Within GFN1-xTB (tight binding), Ga4AlInN6 (Cmmm) (+0.8% uniaxial strain along [001]) (remark: without LO-TO splitting) is found to have a highest optical phonon frequency at Γ of 447 cm^-1.
Ga3CuAgNi3 (Pmm2) was studied in SevenNet-0 (machine-learned potential) (remark: without LO-TO splitting), where its highest optical phonon frequency at Γ equals 247 cm^-1.
Within PBEsol, Ni4Pt3Mn (P4/mmm) (remark: not the ground state; without LO-TO splitting) is found to have a highest optical phonon frequency at Γ of 270 cm^-1.
ZnRuBa2O6 (Fm-3m) was studied in PBEsol (remark: not the ground state; without LO-TO splitting), where its highest optical phonon frequency at Γ equals 717 cm^-1.
InBr (Cmcm) (-4.5% biaxial strain in the (010) plane, other dimensions held) was studied in AM05 (remark: without LO-TO splitting), where its highest optical phonon frequency at Γ equals 98 cm^-1.
PSb2Te4 (R-3m) was studied in r2SCAN+rVV10 (remark: without LO-TO splitting), where its highest optical phonon frequency at Γ equals 196 cm^-1.
In2Zn2N2SO (Pm) was studied in PBEsol (remark: without LO-TO splitting), where its highest optical phonon frequency at Γ equals 575 cm^-1.
L12 AgCu3 was studied in EAM (force field) (remark: without LO-TO splitting), where its highest optical phonon frequency at Γ equals 226 cm^-1.
Within PET-OMat-S (machine-learned potential), B4N2PAs (Cm) (remark: without LO-TO splitting) is found to have a highest optical phonon frequency at Γ of 1183 cm^-1.
Within r2SCAN+D3(BJ), SnMo2WSe8 (P3m1) (remark: without LO-TO splitting) is found to have a highest optical phonon frequency at Γ of 344 cm^-1.
beta-BeO (biaxially strained by +1% in the (001) plane) was studied in PBEsol (remark: without LO-TO splitting), where its highest optical phonon frequency at Γ equals 961 cm^-1. Measurements on unstrained BeO (bromellite, P63mc) find a highest zone-centre phonon of 1097 cm⁻¹ (Raman).
ZnCs2S2 (Ibam) was studied in PET-OMAD-S (machine-learned potential) (remark: without LO-TO splitting), where its highest optical phonon frequency at Γ equals 295 cm^-1.
Zn4CoNb5 (P4/mmm) was studied in PBEsol (remark: without LO-TO splitting), where its highest optical phonon frequency at Γ equals 250 cm^-1.
Within PET-OMat-S (machine-learned potential), a sheet of ordered Sn0.5Si0.5SSe (remark: without LO-TO splitting) is found to have a highest optical phonon frequency at Γ of 435 cm^-1.
TiZn6O8 (Fm-3m) was studied in SevenNet-0 (machine-learned potential) (remark: without LO-TO splitting), where its highest optical phonon frequency at Γ equals 585 cm^-1.
AlCu3Ag3 (R3m) was studied in SevenNet-l3i5 (machine-learned potential) (remark: without LO-TO splitting), where its highest optical phonon frequency at Γ equals 323 cm^-1.
AgCd2AlS4 (I-42m) was studied in PBEsol (remark: without LO-TO splitting), where its highest optical phonon frequency at Γ equals 423 cm^-1.
Ga2Co4Y2La (C2/m) was studied in PET-OMat-S (machine-learned potential) (remark: without LO-TO splitting), where its highest optical phonon frequency at Γ equals 260 cm^-1.
RbZnCO3F (P-6m2) was studied in SevenNet-0 (machine-learned potential) (remark: without LO-TO splitting), where its highest optical phonon frequency at Γ equals 1445 cm^-1.
Within MACE-MPA-0 (machine-learned potential), Ge2SnTiO6 (Fm-3m) (remark: without LO-TO splitting) is found to have a highest optical phonon frequency at Γ of 845 cm^-1.
ordered Cd0.5Hg0.5S0.5Se0.5 (P3m1) (biaxially strained by -0.8% in the (0001) plane) was studied in MACE-MPA-0 (machine-learned potential) (remark: without LO-TO splitting), where its highest optical phonon frequency at Γ equals 226 cm^-1.
BaPtZn3 (Pm-3m) was studied in MACE-MPA-0 (machine-learned potential) (remark: without LO-TO splitting), where its highest optical phonon frequency at Γ equals 249 cm^-1.
Within r²SCAN, GaCoMg (P4/nmm) (remark: without LO-TO splitting) is found to have a highest optical phonon frequency at Γ of 299 cm^-1.
Mo2Ti2C3 (R3m) was studied in MACE-MPA-0 (machine-learned potential) (remark: without LO-TO splitting), where its highest optical phonon frequency at Γ equals 588 cm^-1.